Simulation summary

formula, case, functional, remark, reaction energy of the ligand's uptake [eV]
"fluorinated α-Al2O3(0001), with 10.2 F per nm²", "reaction Al(C2H5)* + F* + Zn(C2H5)2(g) → Al(C2H5)2* + ZnF(C2H5)(g) at a top Al atom (originally bonded to 3 F and 3 O), in a rebuilt form of the surface, 1.37 nm² cell", rev-vdW-DF2//r2SCAN+rVV10, "not checked against measurements; a state may be metastable; the starting site has a lower form; the surface has many rebuilt forms, and lower ones may exist", 1.67
"surface-fluorinated wurtzite ZnO(10-10), θ(F) = 11.9 nm⁻²", "reaction Zn* + F* + Si(CH3)3(OCH3)(g) → Zn(OCH3)* + SiF(CH3)3(g) at a top Zn atom (originally bonded to 4 F and 1 O), cell area 1.34 nm²", RPBE//r2SCAN+rVV10, "not checked against measurements; the surface is metastable, as it has a lower form", -0.42
"β-Ga₂O₃ (010), clean surface", "reaction Ga(CF3COO)2* + CF3COOH(g) → Ga(CF3COO)3* + H* (on O) at a top Ga atom (originally bonded to 3 O), cell area 1.37 nm²", HSE06-D3(BJ)//r2SCAN+rVV10, "not checked against measurements; a state may be metastable; crowded by its periodic images; the surface is metastable, as it has a lower form", -1.91
surface-fluorinated monoclinic HfO₂(-111) (F coverage: 18.3 atoms/nm²), "reaction Hf* + F* + SiI4(g) → HfI* + SiFI3(g) at a top Hf atom (originally bonded to already come out onto the surface, 6.3 Å from its site, and has 6 F), rebuilt surface, 1.31 nm² simulation cell", HSE06-D3(BJ)//r2SCAN+rVV10, "not checked against measurements; the surface has many rebuilt forms, and lower ones may exist; the surface is metastable, as it has a lower form", -0.14
bare monoclinic ZrO2(-111), "reaction Zr(acac)2* + Hacac(g) → Zr(acac)3* + H* (on O) at a top Zr atom (originally bonded to 6 O), 1.33 nm² cell", RPBE//r2SCAN+rVV10, not checked against measurements; a state may be metastable; crowded by its periodic images; the last uptake includes an O atom's return to its site, 0.67
a-AlF₃, "reaction Al* + F* + SiBr4(g) → AlBr* + SiFBr3(g) at a top Al atom (originally bonded to 5 F), cell area 1.39 nm²", HSE06-D3(BJ)//r2SCAN+rVV10, not checked against measurements; one site of one small amorphous model, -0.17
HfF4(100), "reaction Hf(PMe3)* + PMe3(g) → Hf(PMe3)2* at a top Hf atom (originally bonded to 6 F), 1.52 nm² cell", r2SCAN+rVV10, not checked against measurements; a state may be metastable, -0.48
InF3(01-12), "reaction In(HCOO)* + F* + HCOOH(g) → In(HCOO)2* + HF(g) at a top In atom (originally bonded to 6 F), 1.17 nm² cell", ωB97M-V//r2SCAN+rVV10, not checked against measurements; a state may be metastable, -0.16
β-Si₃N₄(0001) surface terminated with 6.0 F and 6.0 NH per nm², "reaction Si* + F* + SiI4(g) → SiI* + SiFI3(g) at a top Si atom (originally bonded to 3 N and 1 F), cell area 1.50 nm²", HSE06-D3(BJ)//r2SCAN+rVV10, not checked against measurements, 0.21
a-HfF₄, "reaction Hf* + F* + C2H6(g) → Hf(C2H5)* + HF(g) at a top Hf atom (originally bonded to 6 F), cell area 1.39 nm²", r2SCAN+rVV10, not checked against measurements; one site of one small amorphous model, 2.39
LaCl3(10-10), "reaction La* + NH3(g) → La(NH3)* at a top La atom (originally bonded to 8 Cl), 1.96 nm² cell", ωB97M-V//r2SCAN+rVV10, not checked against measurements, -1.27
bare rutile-phase TiO₂(110) slab, "reaction Ti(CF3COO)* + CF3COOH(g) → Ti(CF3COO)2* + H* (on O) at a top Ti atom (originally bonded to 5 O), cell area 1.15 nm²", RPBE//r2SCAN+rVV10, not checked against measurements; a state may be metastable; sensitive to the slab's thickness, 0.44